Ga3P2As in No. 12, neutral gallium vacancy (next to 1 Ga and 3 P), pure-element reservoirs, 36-atom supercell
functional: PBEsol+D3
remark: doubtful: it includes the strain energy of another functional's geometry
formation energy: 3.1 eV